Computed values

[r²SCAN+rVV10] TiZrO₄ [P2₁], (001) slab, 5.1 Å film: valence band maximum below the vacuum level = 4.7 eV
[DFT-LDA] InGaAlN3 [P3m1], (11-20) surface, 6.6 Å film: valence band maximum below the vacuum level = 5.8 eV
[GGA-PBE] rhombohedral Sb [R3̄m], (112̄0) slab, 6.6 Å film: surface energy = 0.4 J/m^2
[r²SCAN] WGeSi [Amm2], In on the Ge site (next to 5 Ge and 5 W), 1 in 8: substitutional energy = 1.1 eV
[MACE-MPA-0 (machine-learned potential)] MgZnBi4O12 [Pm]: v_t (polycrystal) = 2.510 km s⁻¹, Debye characteristic temperature from elastic data = 344.1 K
[PBE+D3(BJ)] beta-tin Si [I41/amd] (remark: doubtful: the k-mesh, or the interpolation on it, may be too coarse): density of states within about 0.4 eV of the Fermi energy = 0.374 states/eV per atom
[GGA-PBEsol] spinel TiMn₂O₄ [Fd3̄m] (remark: not the ground state): largest atomic spin magnetic moment = 4.345 μB [experiment: TiMn2O4 (α, P4122): ordered moment 4.9 μB (for Mn, Mn I site, neutron diffraction)]
[GGA-PBEsol] Ti₂HfN₃ [C2/c], (010) slab, 13.8 Å film: average nearest-neighbor distance ⟨d_NN⟩ = 2.086 Å, height difference between the highest and lowest nuclei in the film = 12.09 Å, min. internuclear distance = 2.012 Å
[DFT-LDA] MoSeTe [P21/m]: density of states within about 0.4 eV of the Fermi energy = 0.365 states/eV per atom
[GGA-PBE] AlIn₂As₃ [I4̄m2], (100) slab, 8.4 Å film (remark: doubtful: it includes the strain energy of another functional's geometry): surface energy = 0.5 J/m^2
[r²SCAN] CoPtFeMn [P4mm]: total magnetic moment per atom = 2.3 μB per atom
[LAK] Al₉Fe₂Ba [P6/mmm], Ni on the Fe site, 1 in 4 (remark: doubtful: it includes the strain energy of another functional's geometry): substitutional energy = -1.8 eV